Computed values

SrCaAs2O7 (space group C2) by r2SCAN+rVV10 => net magnetic moment 0.00 μB/atom
Sr2ZnP2 (space group P-6m2) by GGA-PBE => net magnetic moment 0.00 μB/atom
Cs2PdF6 (space group Fm-3m) by r2SCAN meta-GGA => net magnetic moment 0.00 μB/atom
NiAs-type FeN (space group P63/mmc) by r2SCAN meta-GGA => net magnetic moment 0.00 μB/atom